First-principles data

compound	system	theory	remark	transition level (+/−) below Ec [eV]
N_O in a-InGaZnO₄ (cooling rate 270 K/ps)	at an O site originally bonded to Ga at 1.87 Å, Ga at 1.92 Å, In at 2.18 Å, Zn at 2.22 Å	HSE06 (relaxed in HSE06)	a learned potential made the glass; not checked against measurements, and a related check on crystals missed; the RPA puts such levels lower in energy; one site in one model; may include the glass's own relaxation; includes a lasting rearrangement of the glass	0.78